Calculated properties

Pt₅NiGeSi₂ (C2), neutral antisite Pt on the Ge sublattice, 36-atom supercell, elemental reference states
functional: r²SCAN+SOC
remark: doubtful: it includes the strain energy of another functional's geometry
defect formation energy: 1.75 eV

Ca₂Pt₄Zn₃Ga (P4̄m2), neutral Zn-site vacancy (4-fold site), 30-atom supercell, elemental reference states
functional: DFT (PBEsol)
defect formation energy: 1.37 eV

Ta₂SiGe (Pmm2), neutral antisite Ta on the Si sublattice, 32-atom supercell, elemental reference states
functional: MACE-MPA-0 (machine-learned potential)
remark: doubtful: it relaxed to a cell whose proportions differ from the given one's by over 8%
defect formation energy: -0.03 eV

Ru3Te8 (R-3), neutral Te vacancy (4-fold site), 33-atom cell, Ru-rich
functional: SevenNet-l3i5 (machine-learned potential)
defect formation energy: 1.68 eV

Zr₈Al₂C₃N₃ (P3̄m1), neutral antisite C on the N sublattice (site 1 of 2), 48-atom supercell, elemental reference states
functional: MACE-MPA-0 (machine-learned potential)
defect formation energy: 1.24 eV

AuGa₂Se₄ (P4̄2m), neutral Ga-site vacancy, 28-atom supercell, elemental reference states
functional: PET-MAD-S 1.6 (machine-learned potential)
defect formation energy: 2.55 eV

Hg₃Zn₅S₄Se₄ (Pm), neutral antisite Hg on the Zn sublattice (site 2 of 5), 32-atom supercell, elemental reference states
functional: SCAN+rVV10
remark: doubtful: it includes the strain energy of another functional's geometry
defect formation energy: 1.34 eV

Na₂LiScCl₆ (R3), neutral Cl-site vacancy (site 2 of 2), 40-atom supercell, elemental reference states
functional: DFT (LDA)
remark: doubtful: it includes the strain energy of another functional's geometry
defect formation energy: 4.41 eV

In₂AlAsSb₂ (Pm), neutral In-site vacancy (site 1 of 4), 24-atom supercell, elemental reference states
functional: PET-OMat-S (machine-learned potential)
defect formation energy: 2.01 eV

Pd5CuGa6 (C2/m), neutral Ga vacancy (8-fold site), 36-atom cell, from the pure elements
functional: hybrid DFT (HSE06)
remark: doubtful: it includes the strain energy of another functional's geometry
defect formation energy: 0.15 eV

Ag₃Cu (P4/mmm), neutral Cu-site vacancy, Cu-rich limit, 32-atom supercell
functional: DFT (PBEsol)
defect formation energy: 0.70 eV

BaLa₅S₈ (I4̄), neutral La-site vacancy (site 1 of 2), 28-atom supercell, elemental reference states
functional: DFT (r2SCAN)
remark: doubtful: the cell, or its vacuum, may be too small for this result
defect formation energy: 4.49 eV

Ti₆Sn₂O (Fm3̄m), neutral Ti interstitial, 36-atom supercell, elemental reference states
functional: r²SCAN+D3(BJ)-ATM
defect formation energy: 4.05 eV

PtPd₁₄Bi (Amm2), neutral Pd-site vacancy (site 5 of 7), 32-atom supercell, elemental reference states
functional: r²SCAN+rVV10+SOC
remark: doubtful: it includes the strain energy of another functional's geometry
defect formation energy: 1.59 eV

BaYZn2Ge2 (P63/mmc), neutral Ba-on-Y antisite, 36-atom cell, from the pure elements
functional: hybrid DFT (HSE06)
remark: doubtful: it includes the strain energy of another functional's geometry
defect formation energy: 1.36 eV

Hf₆PtTe₂ (P31m), neutral antisite Te on the Hf sublattice (11-fold site), 27-atom supercell, elemental reference states
functional: DFT (r2SCAN)
defect formation energy: 1.15 eV

Hf₅C₄N (C2/m), neutral antisite N on the C sublattice (site 2 of 2), 30-atom supercell, elemental reference states
functional: hybrid DFT (HSE06)
remark: doubtful: it includes the strain energy of another functional's geometry
defect formation energy: -1.66 eV

Sr₄Zr₄O₁₁ (P1), neutral Sr-site vacancy (site 1 of 4), 38-atom supercell, elemental reference states
functional: DFT (r2SCAN)
defect formation energy: 2.32 eV

Mo₂Al (P3̄m1), neutral antisite Al on the Mo sublattice, Al-rich limit, 27-atom supercell
functional: PET-OMat-S (machine-learned potential)
defect formation energy: -0.19 eV

CaMg₄Ag₂ (P4₂/mnm), neutral Mg-site vacancy, 28-atom supercell, elemental reference states
functional: SevenNet-l3i5 (machine-learned potential)
defect formation energy: 0.84 eV

Ta5Ti3C8 (C222), neutral C vacancy (site 3 of 3), 32-atom cell, from the pure elements
functional: r²SCAN+SOC
remark: doubtful: it includes the strain energy of another functional's geometry
defect formation energy: 0.89 eV

V₂ReMoS₈ (Pmm2), neutral Mo interstitial, 24-atom supercell, elemental reference states
functional: DFT (r2SCAN)
remark: doubtful: it includes the strain energy of another functional's geometry
defect formation energy: 1.82 eV

La₂Rh₄AgAs₃ (P4̄m2), neutral Rh-site vacancy (site 2 of 3), 30-atom supercell, elemental reference states
functional: hybrid DFT (HSE06)
remark: doubtful: it includes the strain energy of another functional's geometry
defect formation energy: 2.00 eV

CuGaSiSe4 (I-4), neutral Li interstitial, 35-atom cell, from the pure elements
functional: r²SCAN+D3(BJ)-ATM
defect formation energy: -0.13 eV